[PBEsol] Ru: the Ru(0001) surface with 1 Cu, 1 O and 1 H added, structure 32ec19: relative energy (starting structure = 0) = -0.82 eV
[PBEsol] Si: silicon with 1 P and 2 Sb added, and 4 Si removed, in charge state +2, structure 98b0c7: relative energy (starting structure = 0) = -0.33 eV
[PBEsol] SiO2: α-quartz with 1 Al, 1 C and 3 H added, and 2 Si removed, in charge state −1, structure 7ea92b: relative energy (starting structure = 0) = -0.38 eV
[r2SCAN meta-GGA] HfO2: monoclinic HfO2 with 2 N added and 1 O removed, in charge state −2, structure e32e8a: relative energy (starting structure = 0) = -2.20 eV